DFT results

| Formula | Space group | Case | Functional | Remark | Result |
|---|---|---|---|---|---|
| α-cristobalite SiO2(101) with 4.9 Si-CH3 per nm² | - | C atom (in C2H6N; bonded to 3 H and N; 4.6 Å above the adsorbate-free surface's top heavy atom; one of 2 alike) of reacted Sn(NMe2)4 (split into C7H21N3Sn (with CH3 from the slab, with no bond to the surface) and C2H6N (on Si)), coverage 0.61 per nm² | PBEsol ΔSCF on r²SCAN+rVV10 geometries | not checked against measurements; other products may be lower | C 1s CLS w.r.t. C coordinated to 3 H and 1 N in a free Sn(NMe2)4 molecule -0.05 eV |
| clean Ru(0001) | - | C atom (bonded to 2 O and C) of intact adsorbed EtCOOH, coverage 0.99 per nm² | RPBE ΔSCF on r²SCAN+rVV10 geometries | not checked against measurements | C 1s core-electron binding energy shift (ΔCEBE) from C bonded to 2 O and C in an isolated EtCOOH molecule, with the adsorbate-free slab's work function added -2.50 eV |
| amorphous HfO₂ with 6.7 OH groups/nm² | - | C atom (bonded to H, 2 C and Mg; one of 6 alike) of intact adsorbed MgCp2, coverage 0.84 per nm² | r²SCAN ΔSCF on r²SCAN+rVV10 geometries | not checked against measurements; one small patch, and a learned potential made the glass; partly dissociated, with a bond stretched by over 18% | ΔEB(C 1s) relative to C bound to H, 2 C and Mg in the free Mg(C5H5)2 molecule -1.95 eV; initial-state part of the C 1s shift (relative to C bonded to H, 2 C and Mg in gaseous MgCp2) -0.97 eV; final-state (screening) part of the C 1s shift (relative to C bonded to H, 2 C and Mg in gaseous MgCp2) -0.98 eV |
| clean Mo(110) | - | C atom (in C2H5; bonded to 2 H and C, and to 3 Mo of the surface) of reacted AlEt3 (split into C4H10Al (on Mo) and C2H5 (on Mo)), coverage 0.89 per nm² | RPBE ΔSCF on r²SCAN+rVV10 geometries | not checked against measurements; other products may be lower | core-level C 1s binding-energy shift (relative to C bonded to 2 H, C and Al in gaseous AlEt3, after adding the adsorbate-free surface's work function) -0.12 eV |
| bare Si(100), with buckled dimers (p(2×2)) | - | C atom (bonded to 3 H and O) of intact adsorbed MeOH, coverage 0.85 per nm² | PBEsol ΔSCF on r²SCAN+rVV10 geometries | not checked against measurements; less sure, as electrons probably drifted into a level that the hole pulls down | C 1s XPS chemical shift from C bound to 3 H and one O in gaseous methanol -0.40 eV |
| boron nitride | F-43m | V_N–C_N pair, charge +2, atom: C with 4 B at 1.48 to 1.64 Å, part of the defect | r²SCAN ΔSCF | such values missed their lab check | C 1s core-level shift with respect to C_N in the -1 charge state 2.49 eV; C 1s BE shift due to initial-state effects, relative to the C-on-N defect at q = -1 2.69 eV; final-state component of the C 1s CLS (vs. C_N with q = -1) -0.20 eV |
| bare (0001) surface of α-Al₂O₃ | - | C atom (bonded to 3 H and S) of intact adsorbed MeSH, coverage 0.73 per nm² | PBEsol ΔSCF on r²SCAN+rVV10 geometries | not checked against measurements | core-level C 1s binding-energy shift (relative to C bonded to 3 H and S in gaseous MeSH) -0.31 eV |
| pristine RuAl(110) | - | C atom (bonded to 3 H and Al) of intact adsorbed AlMe2Cl, coverage 1.00 per nm² | r²SCAN ΔSCF on r²SCAN+rVV10 geometries | not checked against measurements; at best metastable, as a reacted form is lower | chemical shift of the carbon 1s binding energy relative to carbon bound to 3 H and Al in vapour-phase dimethylaluminium chloride, after adding the work function that the surface has before adsorption -2.12 eV; initial-state part of the C 1s shift (relative to C bonded to 3 H and Al in gaseous AlMe2Cl, after adding the adsorbate-free surface's work function) -0.11 eV; final-state (screening) part of the C 1s shift (relative to C bonded to 3 H and Al in gaseous AlMe2Cl, after adding the adsorbate-free surface's work function) -2.01 eV |
| bare CoSi2(111), ending in a Si-Co-Si trilayer | - | C atom (in C2H5; bonded to 3 H and C; one of 2 alike) of reacted AlEt3 (split into C2H5Al (on Co and Si) and 2 × C2H5 (on Si)), coverage 0.91 per nm² | RPBE ΔSCF on r²SCAN+rVV10 geometries | not checked against measurements; other products may be lower | core-level C 1s binding-energy shift (relative to C bonded to 3 H and C in gaseous AlEt3, after adding the adsorbate-free surface's work function) -1.03 eV |